Calculated properties

1. MoF5* → MoF4* + F* on Mo(110) precovered with 23.2 B/nm², in-plane cell area 1.12 nm²: rev-vdW-DF2 (remark: this method missed its lab check on clean surfaces' barriers; an adsorbed state may be short-lived; a ligand has nearly left the adsorbed molecule; the saddle has no imaginary mode on a rigid slab) reverse activation barrier from the separately adsorbed products 1.37 eV